DFT results

OH-terminated amorphous HfO2 (6.7 OH nm⁻²), Cl atom (bonded to Hf of the surface) of reacted WCl6 (split into Cl5W (on Hf and O) and Cl (on Hf)), at a coverage of 0.84/nm²
functional: r2SCAN ΔSCF on r2SCAN+rVV10 geometries
remark: its lab check passed, but had no case like this; one small patch, and a learned potential made the glass; other products may be lower
Cl 2p3/2 BE (vs. E_vac of the adsorbate-free surface, one-point calibration to experiment): 202.58 eV